DFT results

Calculations on EuCo2Ge2 [I4/mmm] with r2SCAN yield a bulk modulus K of 99 GPa.

With r2SCAN, we obtain for orthorhombic Na$_2$SiSe$_3$ [Ama2] a net spin moment of 0.00 μB/atom.

Calculations on rhombohedral PbGeF$_6$ [R-3m] with HSE06 yield a theoretical VBM–CBM gap of 7.17 eV.

With HSE06, we obtain for monoclinic KB$_2$PO$_6$ [Cc] a theoretical minimum direct band gap of 8.38 eV.

Calculations on orthorhombic CoNpGe [Pnma] with r2SCAN yield a net spin moment of 0.87 μB/atom.

With r2SCAN, we obtain for cubic ReCrLa$_2$N$_6$ [Fm-3m] (spin-restricted) a volumetric mass density of 8.51 g/cm3, a crystal binding energy relative to isolated atoms of 5.61 eV atom⁻¹ and a density of states at the Fermi level of 0.419 per eV per atom.

With HSE06, we obtain for ilmenite sodium bismuthate [R-3] a theoretical minimum direct band gap of 2.73 eV.

With r2SCAN+rVV10, we obtain for trigonal In$_2$SrAsP [P-3m1] a volumetric mass density of 5.19 g/cm3, a decomposition energy ΔE$_d$ (compound minus competing phases) of 4 meV/atom and a crystal binding energy relative to isolated atoms of 3.55 eV atom⁻¹.

With LDA, we obtain for rhombohedral Y$_2$CaK$_2$Se$_5$ [R3m] (compare: mixture) a V$_{LDA}$ of 26.64 Å³ per atom and a formation energy in the local density approximation of -1.835 eV atom⁻¹.

With r2SCAN+rVV10, we obtain for trigonal Be$_2$MgN$_2$ [P-3m1] a heat of formation of -1.26 eV atom⁻¹.

With PBEsol, we obtain for Li2La2Ti3O10 [I4/mmm] a net spin moment of 0.00 μB/atom.

With r2SCAN, we obtain for CaSc2GaC [P4/mmm] a V/N of 19.9 Å³ per atom.